DFT results

isotropic Eliashberg theory in PBEsol predicts that fluorite-type NbH2 (space group Fm-3m) has an isotropic Eliashberg Tc of 0.4 K.
isotropic Eliashberg theory in PBEsol gives orthorhombic W2NbB4 (space group Immm, No. 71) an isotropic Eliashberg Tc of 3.1 K.
isotropic Eliashberg theory in PBEsol predicts that Zr3TiN4 (space group R-3m) has an isotropic Eliashberg Tc of 8.9 K.
isotropic Eliashberg theory in PBEsol predicts that L12 Au3Pd has an isotropic Eliashberg Tc of 0.0 K.
isotropic Eliashberg theory in r²SCAN gives tetragonal YCaSi4 (space group I-4m2, No. 119) an isotropic Eliashberg Tc of 2.4 K.
isotropic Eliashberg theory in PBEsol gives hexagonal Bi2CuZr6 (space group P-62m, No. 189) an isotropic Eliashberg Tc of 0.1 K.
isotropic Eliashberg theory in PBEsol gives cubic GaMg3 (space group Pm-3m, No. 221) an isotropic Eliashberg Tc of 0.7 K.
isotropic Eliashberg theory in PBEsol gives Ti2TcPt (space group Fm-3m) an isotropic Eliashberg Tc of 1.7 K.
isotropic Eliashberg theory in PBEsol gives cubic SnTc2Zr (space group Fm-3m, No. 225) an isotropic Eliashberg Tc of 1.8 K.
isotropic Eliashberg theory in PBEsol gives rhombohedral La3CaP2Se2 (space group R-3m, No. 166) an isotropic Eliashberg Tc of 0.0 K.
isotropic Eliashberg theory in PBEsol gives Sc3AlO (space group Pm-3m) an isotropic Eliashberg Tc of 0.0 K.
isotropic Eliashberg theory in PBEsol gives β1-NiZn (space group P4/mmm) an isotropic Eliashberg Tc of 0.0 K.
isotropic Eliashberg theory in PBEsol predicts that cubic CdPtNb6 (space group Pm-3, No. 200) has an isotropic Eliashberg Tc of 16.2 K.
isotropic Eliashberg theory in r²SCAN gives orthorhombic Os2LaB2 (space group Fddd, No. 70) an isotropic Eliashberg Tc of 0.0 K.
isotropic Eliashberg theory in r²SCAN predicts that hexagonal In3Mg6ScB8 (space group P-6m2, No. 187) has an isotropic Eliashberg Tc of 1.4 K.
isotropic Eliashberg theory in PBEsol gives Ti3Rh2In3 (space group P-62m) an isotropic Eliashberg Tc of 0.0 K.